- ScZrBi (space group P4/nmm, tetragonal), (100) slab, 10.6 Å film: SCAN+rVV10 DOS within ~0.2 eV of EF 1.044 states/eV per atom
- Sc3FeC3 (space group Cmcm, orthorhombic), Os-on-Fe substitution, 1 in 4: DFT-HSE06 (remark: doubtful) substitution energy -1.3 eV
- BaZnO2 (space group Pna21), (100) surface, 15.8 Å film: DFT-r2SCAN surface energy σ 0.5 J/m^2
- CsMo3Te3, (10-10) slab, about 9 Å thick, with Na for the outermost Cs: HISS calculated band gap 0.0 eV
- K2MnI5 (space group I4mm), (100) surface, 4.2 Å film: TM conduction band minimum below the vacuum level 5.2 eV
- Zr3Nb2CN4 (space group Cm, monoclinic), W-on-Nb substitution (next to 3 C and 3 N), 1 in 6: MS-B86bl (remark: doubtful: it includes the strain energy of another functional's geometry) substitution energy 1.9 eV
- HfTaC2 (space group P4/nmm, tetragonal), (110) slab, 11.3 Å film: r2SCAN+SOC electron work function 3.4 eV
- ScZrTaO6 (space group P4_2nm, tetragonal), (100) slab, 7.2 Å film: WC (remark: doubtful: it includes the strain energy of another functional's geometry) surface energy σ 1.3 J/m^2